Relaxed structures from a DFT study of Mg on C's site next to interstitial C in C (Fd-3m)

They can include metastable forms and reference structures, such as a clean host or a free molecule. Learned potentials proposed many of the starting structures, and made any amorphous part.

A periodic cell (C256Mg, charge -2), relaxed in DD-r2SCAN (17.3% exact exchange):
257
Lattice="-7.0916 7.0916 7.0916 7.0916 -7.0916 7.0916 7.0916 7.0916 -7.0916" pbc="T T T"
C 5.328 7.081 -5.312
C 6.218 4.433 -4.432
C 4.438 6.198 -4.43
C 9.713 4.468 -3.773
C 3.551 7.086 -3.551
C 3.547 3.55 -3.545
C 7.116 3.573 -3.543
C 5.325 5.317 -3.542
C 6.218 2.668 -2.664
C 4.435 4.433 -2.658
C 4.435 7.971 -2.672
C 7.921 4.457 -2.566
C 6.2 6.202 -2.642
C 9.755 2.595 -2.528
C 3.546 1.786 -1.786
C 7.094 1.781 -1.767
C 5.32 3.547 -1.772
C 1.779 3.551 -1.767
C 3.547 5.32 -1.773
C 5.314 7.093 -1.771
C 3.545 8.851 -1.806
C 10.605 1.702 -1.671
C 8.843 3.535 -1.7
C 7.049 5.319 -1.712
C 6.205 0.893 -0.892
C 0.909 2.655 -0.859
C 4.431 2.662 -0.89
C 2.663 4.434 -0.884
C 6.177 4.429 -0.859
C 4.428 6.205 -0.884
C 2.651 7.948 -0.936
C 9.724 0.863 -0.814
C 7.964 2.655 -0.846
C 1.742 8.812 -0.102
C 7.092 0.004 -0.002
C 10.632 -0.023 0.032
C 1.788 1.773 0.01
C 5.315 1.774 -0.002
C 8.844 1.76 0.042
C 3.546 3.546 0.004
C 7.075 3.542 0.023
C 0.022 3.55 0.032
C 1.776 5.321 0.004
C 5.303 5.305 0.004
C 3.538 7.096 -0.007
C 2.593 9.672 0.702
C 0.865 11.52 0.803
C 9.749 -0.901 0.903
C 0.895 0.874 0.889
C 4.427 0.884 0.876
C 7.965 0.882 0.905
C 11.529 0.874 0.903
C -0.875 2.653 0.903
C 2.666 2.654 0.893
C 6.192 2.656 0.897
C 9.747 2.653 0.907
C 0.9 4.433 0.903
C 4.421 4.432 0.895
C 7.969 4.431 0.902
C -0.883 6.218 0.905
C 2.659 6.211 0.888
C 6.186 6.187 0.871
C 0.881 7.973 0.865
C 4.429 7.997 0.881
C -0.874 13.288 0.889
C 1.748 10.571 1.523
C 3.46 8.902 1.71
C 7.084 -1.771 1.77
C 1.787 -0.022 1.773
C 5.306 -0.014 1.763
C 8.858 -0.008 1.781
C 0.01 1.763 1.78
C 3.545 1.766 1.775
C 7.075 1.764 1.781
C 10.639 1.764 1.782
C -1.765 3.543 1.782
C 1.782 3.544 1.781
C 5.307 3.543 1.779
C 8.86 3.542 1.782
C 0.008 5.325 1.781
C 3.542 5.323 1.78
C 7.083 5.317 1.777
C -1.765 7.107 1.781
C 1.77 7.099 1.77
C 5.334 7.08 1.752
C 0.013 8.877 1.763
C -1.767 10.637 1.775
C 0.021 12.395 1.773
C 4.393 -0.933 2.633
C 0.933 9.79 2.633
C 9.752 -2.659 2.663
C 6.191 -2.649 2.666
C 0.907 -0.908 2.689
C 7.973 -0.89 2.661
C -0.877 0.876 2.666
C 2.657 0.873 2.66
C 6.189 0.874 2.657
C 9.749 0.879 2.66
C -2.654 2.653 2.66
C 0.893 2.653 2.661
C 4.424 2.653 2.661
C 7.967 2.654 2.659
C -0.879 4.433 2.66
C 2.659 4.431 2.663
C 6.193 4.433 2.659
C -2.655 6.215 2.659
C 0.889 6.21 2.661
C 4.426 6.214 2.665
C -0.875 7.994 2.657
C 2.648 7.992 2.666
C -2.653 9.759 2.661
C 8.876 -1.765 3.547
C 3.518 -0.025 3.548
C 7.078 -0.01 3.542
C -1.766 1.765 3.541
C 1.774 1.766 3.55
C 5.304 1.762 3.541
C 8.857 1.765 3.536
C 0.005 3.54 3.541
C 3.541 3.543 3.547
C 7.078 3.544 3.537
C -1.766 5.325 3.536
C 1.764 5.306 3.547
C 5.308 5.325 3.544
C 0.009 7.104 3.542
C -1.763 8.878 3.541
C 7.106 -3.519 3.579
C 5.296 -1.793 3.559
C 0.006 -0.007 3.558
C 3.518 7.076 3.579
C 1.792 8.886 3.559
C 1.704 -1.705 3.745
C 3.53 -3.531 3.848
C 9.751 -4.423 4.429
C 8 -2.633 4.431
C 6.192 -0.892 4.436
C 9.757 -0.891 4.42
C 0.888 0.891 4.449
C 4.422 0.872 4.428
C 7.968 0.876 4.418
C -0.88 2.656 4.419
C 2.658 2.655 4.434
C 6.188 2.653 4.418
C 9.747 2.653 4.411
C -2.654 4.436 4.411
C 0.89 4.426 4.42
C 4.422 4.431 4.429
C 7.967 4.433 4.413
C -0.877 6.215 4.418
C 2.632 6.183 4.431
C 6.19 6.217 4.423
C -2.653 7.994 4.418
C 0.891 7.99 4.436
C 2.634 -0.83 4.526
C 6.316 -4.299 4.569
C 4.495 -2.664 4.563
C 4.299 7.866 4.569
C 7.103 -5.293 5.337
C 7.095 -1.768 5.332
C 5.31 -0.004 5.325
C 8.864 -0.018 5.294
C -0.002 1.776 5.32
C 3.544 1.771 5.32
C 7.072 1.766 5.292
C -1.761 3.546 5.285
C 1.771 3.544 5.318
C 5.305 3.545 5.306
C 8.852 3.543 5.282
C -3.543 5.331 5.282
C 0.017 5.319 5.294
C 3.539 5.312 5.324
C 7.076 5.326 5.296
C -1.767 7.11 5.292
C 1.767 7.087 5.332
C 5.292 7.08 5.337
C 5.388 -3.514 5.421
C 3.556 -1.752 5.392
C 1.772 0.042 5.38
C -4.437 4.436 6.147
C 6.201 -6.202 6.207
C 0.875 -0.876 6.237
C 4.436 -0.873 6.246
C 7.979 -0.886 6.203
C -0.889 0.888 6.205
C 2.662 0.914 6.232
C 6.198 0.885 6.2
C 7.953 2.646 6.153
C -2.653 2.652 6.152
C 0.886 2.663 6.208
C 4.429 2.659 6.202
C -0.858 4.44 6.156
C 2.657 4.428 6.208
C 6.188 4.43 6.181
C -2.647 6.23 6.153
C 0.885 6.204 6.203
C 4.436 6.181 6.233
C -4.431 7.994 6.181
C 4.443 -4.444 6.252
C 2.657 -2.658 6.253
C 6.228 -2.633 6.277
C -3.537 3.536 6.981
C 7.066 3.546 7.043
C -5.331 5.33 7.03
C -1.721 5.349 6.989
C -3.547 7.116 7.043
C 5.326 -5.326 7.113
C 3.55 -3.551 7.123
C 1.767 -1.768 7.119
C 5.331 -1.754 7.134
C -0.006 0.005 7.1
C 3.549 0.016 7.115
C 7.087 -0.001 7.09
C -1.781 1.78 7.078
C 1.786 1.788 7.096
C 5.317 1.776 7.09
C 3.545 3.545 7.096
C -0.005 3.553 7.085
C 1.77 5.315 7.095
C 5.317 5.303 7.102
C -2.581 4.498 7.794
C -4.429 6.226 7.895
C 4.438 -2.657 7.999
C 2.659 -0.878 7.994
C 0.904 0.904 7.962
C 4.434 0.898 7.989
C -0.906 2.662 7.973
C 2.659 2.67 7.986
C 6.207 2.664 7.967
C 0.88 4.432 7.98
C 4.437 4.424 7.985
C -0.882 6.209 7.957
C -3.481 5.343 8.615
C 0.011 1.757 8.844
C -1.811 3.631 8.802
C 3.549 -1.769 8.873
C 1.774 0.008 8.868
C 3.547 1.784 8.87
C 1.767 3.549 8.872
C 3.547 5.309 8.872
C -4.197 4.196 9.144
C -3.15 3.149 9.448
C -0.792 0.791 9.631
C 2.662 -2.663 9.752
C 0.895 -0.895 9.756
C 2.658 0.897 9.751
C 0.877 2.665 9.756
Mg -1.995 1.994 10.461
C 3.549 -3.55 10.626
C 1.776 -1.777 10.625
C -0.002 0.002 10.614
C 3.547 0.012 10.629
C 1.765 1.782 10.636
C 2.657 -0.876 11.505
C 0.874 0.901 11.514
C 1.765 0.015 12.388
C 0.876 -0.877 13.265
C 0 -0.001 14.177

A periodic cell (C256Mg, charge -1, net moment 1 μB), relaxed in r2SCAN:
257
Lattice="-7.1201 7.1201 7.1201 7.1201 -7.1201 7.1201 7.1201 7.1201 -7.1201" pbc="T T T"
C 5.347 7.111 -5.335
C 6.239 4.451 -4.449
C 4.455 6.224 -4.449
C 3.561 3.563 -3.559
C 7.134 3.58 -3.557
C 5.343 5.339 -3.557
C 3.565 7.115 -3.565
C 6.238 2.674 -2.672
C 4.452 4.45 -2.669
C 6.224 6.228 -2.657
C 4.453 8.004 -2.683
C 7.952 4.463 -2.576
C 9.784 2.607 -2.539
C 3.559 1.791 -1.792
C 7.12 1.785 -1.773
C 1.787 3.566 -1.775
C 5.34 3.559 -1.78
C 3.561 5.341 -1.781
C 5.336 7.121 -1.779
C 3.56 8.888 -1.811
C 10.649 1.711 -1.685
C 8.875 3.547 -1.705
C 7.081 5.34 -1.727
C 6.229 0.895 -0.894
C 0.912 2.666 -0.865
C 4.448 2.671 -0.893
C 6.205 4.444 -0.868
C 2.673 4.452 -0.887
C 0.892 6.232 -0.891
C 4.447 6.229 -0.889
C 2.663 7.982 -0.936
C 9.761 0.869 -0.822
C 7.993 2.663 -0.848
C 1.748 8.85 -0.097
C 7.12 0.004 -0.001
C 10.675 -0.02 0.029
C 1.794 1.782 0.009
C 5.336 1.781 -0.001
C 8.88 1.766 0.041
C 0.02 3.565 0.029
C 3.56 3.56 0.004
C 7.104 3.556 0.022
C 1.783 5.342 0.004
C 5.327 5.326 0
C 3.554 7.123 -0.006
C 2.604 9.709 0.715
C 0.868 11.568 0.816
C 9.788 -0.903 0.905
C 0.896 0.88 0.891
C 4.445 0.889 0.881
C 7.997 0.886 0.909
C 11.574 0.879 0.905
C -0.88 2.665 0.905
C 2.676 2.666 0.896
C 6.218 2.667 0.901
C 9.786 2.664 0.91
C 4.441 4.449 0.896
C 8.002 4.448 0.905
C 0.902 4.451 0.905
C -0.887 6.242 0.909
C 2.67 6.234 0.892
C 6.214 6.209 0.871
C 0.884 8.004 0.871
C 4.45 8.026 0.884
C -0.881 13.343 0.891
C 1.75 10.612 1.552
C 3.476 8.931 1.718
C 7.114 -1.777 1.778
C 1.793 -0.017 1.779
C 5.331 -0.009 1.771
C 8.894 -0.007 1.788
C 0.009 1.772 1.785
C 3.56 1.775 1.782
C 7.105 1.773 1.788
C 10.682 1.772 1.788
C -1.773 3.557 1.788
C 1.788 3.558 1.787
C 5.33 3.558 1.785
C 8.896 3.556 1.788
C 0.007 5.345 1.788
C 3.558 5.344 1.786
C 7.113 5.337 1.783
C -1.774 7.134 1.788
C 1.776 7.125 1.778
C 5.36 7.104 1.757
C 0.008 8.909 1.771
C -1.776 10.679 1.782
C 0.016 12.446 1.779
C 4.425 -0.921 2.648
C 0.921 9.814 2.648
C 6.22 -2.658 2.677
C 9.791 -2.67 2.673
C 0.904 -0.905 2.69
C 8.007 -0.892 2.672
C -0.883 0.882 2.674
C 2.669 0.881 2.671
C 6.217 0.881 2.669
C 9.789 0.883 2.67
C -2.665 2.664 2.671
C 0.896 2.665 2.671
C 4.443 2.665 2.672
C 8.001 2.666 2.67
C 2.669 4.448 2.673
C -0.884 4.45 2.67
C 6.22 4.45 2.67
C -2.666 6.239 2.67
C 0.892 6.233 2.672
C 4.445 6.236 2.675
C -0.882 8.022 2.669
C 2.658 8.019 2.677
C -2.666 9.796 2.672
C 2.632 -2.633 3.333
C 7.137 -3.534 3.594
C 5.326 -1.793 3.574
C 8.913 -1.771 3.561
C 0.002 -0.003 3.569
C 3.54 -0.015 3.564
C 7.11 -0.007 3.557
C -1.774 1.773 3.555
C 1.78 1.776 3.563
C 5.328 1.773 3.556
C 8.894 1.773 3.551
C 0.004 3.554 3.555
C 3.556 3.559 3.561
C 7.109 3.559 3.552
C -1.774 5.345 3.551
C 1.77 5.327 3.561
C 5.331 5.346 3.559
C 0.006 7.129 3.557
C 3.533 7.102 3.594
C -1.773 8.911 3.556
C 1.792 8.913 3.574
C 1.706 -1.707 3.753
C 3.556 -3.557 3.868
C 9.79 -4.442 4.447
C 8.034 -2.643 4.448
C 9.796 -0.893 4.438
C 4.445 0.882 4.448
C 8.002 0.882 4.437
C -0.885 2.667 4.437
C 6.215 2.665 4.437
C 9.786 2.664 4.43
C 0.892 4.443 4.438
C 4.441 4.449 4.447
C -2.665 4.453 4.43
C 8 4.451 4.432
C -0.882 6.238 4.437
C 2.642 6.206 4.448
C 6.216 6.241 4.44
C -2.666 8.024 4.437
C 6.223 -0.891 4.457
C 2.656 -0.832 4.544
C 0.891 0.895 4.463
C 2.669 2.667 4.451
C 0.89 8.017 4.457
C 6.339 -4.316 4.583
C 4.512 -2.665 4.581
C 4.315 7.9 4.583
C 5.334 -0.001 5.347
C 8.9 -0.016 5.317
C -0.002 1.783 5.341
C 3.56 1.779 5.34
C 7.103 1.775 5.316
C -1.768 3.559 5.309
C 1.778 3.558 5.339
C 5.328 3.56 5.328
C 8.888 3.557 5.305
C 0.015 5.339 5.317
C 3.554 5.332 5.345
C 7.106 5.347 5.319
C -3.558 5.351 5.305
C -1.776 7.137 5.316
C 7.129 -5.313 5.356
C 5.408 -3.53 5.435
C 3.572 -1.756 5.415
C 7.126 -1.774 5.354
C 1.779 0.038 5.393
C 1.773 7.114 5.354
C 5.313 7.11 5.356
C 6.225 -6.225 6.23
C -0.892 0.891 6.229
C 6.225 0.891 6.226
C -2.663 2.662 6.179
C 0.891 2.672 6.231
C 4.448 2.671 6.227
C 7.986 2.659 6.181
C 2.667 4.446 6.233
C 6.215 4.449 6.209
C -4.455 4.454 6.176
C -0.863 4.457 6.184
C 0.888 6.228 6.229
C -2.66 6.253 6.181
C -4.449 8.025 6.209
C 4.46 -4.461 6.274
C 2.668 -2.668 6.277
C 6.251 -2.642 6.298
C 0.88 -0.881 6.258
C 4.457 -0.873 6.272
C 2.676 0.915 6.252
C 4.453 6.208 6.255
C -3.551 3.55 7.013
C -1.731 5.371 7.023
C 5.346 -5.347 7.139
C 1.774 -1.775 7.147
C -0.004 0.003 7.125
C 3.564 0.015 7.142
C 7.115 -0.001 7.119
C -1.787 1.786 7.107
C 1.794 1.792 7.12
C 5.338 1.783 7.119
C -0.004 3.566 7.114
C 3.559 3.559 7.124
C 7.096 3.56 7.076
C 1.777 5.336 7.124
C 5.338 5.325 7.129
C -5.352 5.351 7.065
C -3.56 7.143 7.076
C 3.565 -3.565 7.15
C 5.353 -1.761 7.161
C -2.589 4.516 7.835
C -4.449 6.252 7.936
C 4.456 -2.667 8.03
C 2.671 -0.883 8.025
C 0.91 0.905 7.991
C 4.452 0.902 8.021
C -0.906 2.669 8.004
C 2.67 2.678 8.016
C 6.23 2.675 8.001
C 0.885 4.449 8.012
C 4.454 4.443 8.017
C -0.884 6.235 7.991
C -3.493 5.369 8.672
C -1.812 3.643 8.838
C 3.563 -1.777 8.909
C 1.783 0.006 8.903
C 0.015 1.76 8.878
C 3.561 1.79 8.906
C 1.775 3.562 8.906
C 3.561 5.331 8.907
C -4.201 4.2 9.183
C -3.15 3.149 9.487
C -0.784 0.783 9.663
C 2.673 -2.674 9.791
C 0.901 -0.902 9.795
C 2.669 0.899 9.79
C 0.883 2.674 9.795
Mg -1.979 1.979 10.492
C 3.564 -3.565 10.669
C 1.785 -1.786 10.668
C 0.002 -0.003 10.655
C 3.561 0.011 10.672
C 1.773 1.788 10.679
C 2.668 -0.881 11.552
C 0.878 0.904 11.56
C 1.772 0.013 12.439
C 0.88 -0.881 13.321
C -0.001 0 14.233

A periodic cell (C256Mg, charge -2), relaxed in r2SCAN:
257
Lattice="-7.1201 7.1201 7.1201 7.1201 -7.1201 7.1201 7.1201 7.1201 -7.1201" pbc="T T T"
C 5.349 7.109 -5.333
C 6.243 4.451 -4.449
C 4.456 6.222 -4.448
C 9.752 4.486 -3.788
C 3.562 3.564 -3.559
C 7.144 3.587 -3.557
C 5.346 5.339 -3.556
C 3.565 7.114 -3.565
C 6.243 2.679 -2.674
C 4.453 4.45 -2.669
C 6.225 6.227 -2.653
C 4.453 8.003 -2.683
C 7.952 4.475 -2.577
C 9.794 2.606 -2.539
C 3.56 1.793 -1.793
C 7.123 1.788 -1.774
C 1.787 3.566 -1.774
C 5.341 3.561 -1.779
C 3.561 5.341 -1.78
C 5.336 7.121 -1.778
C 3.559 8.887 -1.814
C 10.648 1.708 -1.679
C 8.878 3.549 -1.706
C 7.077 5.34 -1.719
C 6.23 0.896 -0.896
C 0.913 2.665 -0.862
C 4.449 2.672 -0.894
C 6.202 4.447 -0.863
C 2.673 4.452 -0.887
C 4.446 6.229 -0.888
C 2.661 7.98 -0.939
C 9.764 0.866 -0.818
C 7.996 2.666 -0.849
C 1.749 8.848 -0.103
C 7.12 0.004 -0.002
C 10.674 -0.023 0.033
C 1.795 1.781 0.01
C 5.336 1.781 -0.002
C 8.88 1.766 0.042
C 0.022 3.565 0.033
C 3.56 3.56 0.004
C 7.104 3.556 0.023
C 1.783 5.342 0.004
C 5.325 5.326 0.004
C 3.552 7.124 -0.007
C 2.601 9.711 0.705
C 0.869 11.565 0.806
C 9.788 -0.904 0.907
C 0.898 0.877 0.893
C 4.445 0.888 0.879
C 7.997 0.886 0.908
C 11.575 0.877 0.907
C -0.878 2.664 0.907
C 2.677 2.665 0.897
C 6.217 2.667 0.901
C 9.787 2.663 0.911
C 8.001 4.449 0.906
C 0.904 4.451 0.907
C 4.439 4.45 0.898
C -0.887 6.242 0.908
C 2.67 6.236 0.892
C 6.211 6.212 0.874
C 0.885 8.005 0.868
C 4.447 8.029 0.884
C -0.878 13.341 0.893
C 1.755 10.615 1.529
C 3.474 8.938 1.717
C 1.794 -0.022 1.78
C 5.327 -0.013 1.769
C 8.893 -0.009 1.788
C 0.01 1.77 1.787
C 3.559 1.773 1.782
C 7.104 1.771 1.789
C 10.682 1.771 1.789
C -1.772 3.557 1.789
C 1.789 3.558 1.788
C 5.328 3.558 1.786
C 8.895 3.556 1.789
C 0.008 5.346 1.788
C 3.556 5.345 1.788
C 7.111 5.338 1.784
C -1.772 7.136 1.789
C 1.777 7.127 1.777
C 5.356 7.109 1.76
C 0.012 8.912 1.769
C -1.774 10.68 1.782
C 0.021 12.445 1.78
C 4.41 -0.937 2.645
C 0.936 9.829 2.645
C 6.215 -2.66 2.677
C 9.791 -2.67 2.674
C 0.91 -0.911 2.7
C 8.005 -0.894 2.672
C -0.881 0.88 2.677
C 2.668 0.876 2.671
C 6.214 0.878 2.667
C 9.789 0.882 2.671
C -2.664 2.664 2.671
C 0.897 2.663 2.672
C 4.442 2.663 2.671
C 7.999 2.665 2.67
C 2.669 4.449 2.674
C -0.883 4.451 2.67
C 6.218 4.451 2.67
C -2.666 6.24 2.67
C 0.893 6.235 2.672
C 4.444 6.239 2.676
C -0.879 8.026 2.667
C 2.659 8.024 2.677
C -2.664 9.798 2.671
C 7.134 -3.534 3.595
C 5.318 -1.8 3.573
C 8.912 -1.772 3.561
C 0.006 -0.007 3.572
C 3.532 -0.025 3.563
C 7.107 -0.01 3.557
C -1.773 1.772 3.555
C 1.781 1.773 3.564
C 5.325 1.769 3.555
C 8.893 1.772 3.55
C 0.005 3.554 3.555
C 3.555 3.558 3.561
C 7.107 3.558 3.551
C -1.773 5.347 3.55
C 1.771 5.328 3.561
C 5.33 5.347 3.558
C 0.009 7.133 3.557
C 3.533 7.105 3.595
C -1.77 8.914 3.555
C 1.799 8.922 3.573
C 1.712 -1.713 3.759
C 3.543 -3.544 3.864
C 9.791 -4.441 4.447
C 8.032 -2.644 4.449
C 9.796 -0.894 4.437
C 4.44 0.876 4.446
C 7.999 0.879 4.435
C -0.884 2.667 4.437
C 6.213 2.663 4.435
C 9.785 2.664 4.428
C 0.893 4.443 4.437
C 4.44 4.449 4.447
C -2.665 4.454 4.428
C 7.999 4.451 4.43
C -0.88 6.24 4.435
C 2.643 6.207 4.449
C 6.214 6.242 4.44
C -2.664 8.026 4.435
C 6.217 -0.895 4.454
C 2.644 -0.833 4.543
C 0.892 0.894 4.467
C 2.669 2.666 4.452
C 0.894 8.022 4.454
C 6.342 -4.317 4.588
C 4.513 -2.675 4.581
C 4.316 7.897 4.588
C 5.331 -0.004 5.346
C 8.899 -0.018 5.315
C -0.002 1.784 5.342
C 3.558 1.778 5.341
C 7.101 1.773 5.313
C -1.768 3.56 5.306
C 1.778 3.558 5.34
C 5.326 3.559 5.327
C 8.887 3.557 5.302
C 0.017 5.34 5.315
C 3.554 5.332 5.346
C 7.104 5.348 5.317
C -3.558 5.352 5.302
C -1.774 7.139 5.313
C 7.131 -5.313 5.358
C 5.411 -3.529 5.441
C 3.57 -1.759 5.414
C 7.124 -1.775 5.354
C 1.779 0.042 5.401
C 1.774 7.115 5.354
C 5.312 7.109 5.358
C 6.225 -6.226 6.232
C 8.011 -0.89 6.227
C -0.893 0.892 6.23
C 6.223 0.889 6.224
C -2.664 2.663 6.176
C 0.89 2.673 6.232
C 4.447 2.67 6.226
C 7.984 2.657 6.177
C 2.667 4.446 6.233
C 6.213 4.447 6.206
C -4.455 4.454 6.171
C -0.861 4.458 6.181
C 0.889 6.229 6.227
C -2.658 6.255 6.177
C -4.448 8.027 6.206
C 4.461 -4.462 6.278
C 2.668 -2.669 6.279
C 6.253 -2.644 6.302
C 0.878 -0.879 6.263
C 4.454 -0.876 6.271
C 2.673 0.917 6.257
C 4.454 6.206 6.258
C -3.552 3.551 7.007
C -1.728 5.37 7.017
C 5.347 -5.348 7.142
C 1.774 -1.775 7.148
C -0.005 0.005 7.129
C 3.563 0.016 7.143
C 7.115 -0.001 7.118
C -1.788 1.787 7.107
C 1.793 1.795 7.124
C 5.338 1.783 7.118
C -0.005 3.567 7.113
C 3.559 3.559 7.124
C 7.095 3.56 7.072
C 1.777 5.336 7.124
C 5.338 5.324 7.13
C -5.352 5.351 7.058
C -3.561 7.145 7.072
C 3.564 -3.565 7.151
C 5.353 -1.761 7.162
C -2.592 4.518 7.825
C -4.446 6.25 7.926
C 4.456 -2.667 8.031
C 2.67 -0.882 8.026
C 0.907 0.908 7.994
C 4.452 0.902 8.021
C -0.91 2.673 8.004
C 2.669 2.68 8.018
C 6.231 2.675 7.999
C 0.884 4.45 8.012
C 4.455 4.442 8.017
C -0.886 6.235 7.989
C -3.496 5.364 8.649
C -1.818 3.645 8.837
C 3.563 -1.776 8.909
C 1.781 0.008 8.904
C 0.011 1.763 8.88
C 3.562 1.791 8.906
C 1.774 3.563 8.908
C -0.008 5.342 8.897
C 3.561 5.33 8.908
C -4.214 4.213 9.181
C -3.161 3.16 9.485
C -0.795 0.794 9.67
C 2.673 -2.673 9.791
C 0.898 -0.899 9.795
C 2.669 0.901 9.79
C 0.881 2.675 9.796
Mg -2.002 2.001 10.504
C 3.564 -3.564 10.669
C 1.783 -1.784 10.667
C -0.003 0.002 10.655
C 3.561 0.013 10.671
C 1.772 1.79 10.679
C 2.668 -0.88 11.55
C 0.878 0.905 11.56
C 1.772 0.015 12.437
C 0.88 -0.881 13.318
C 0 0 14.233
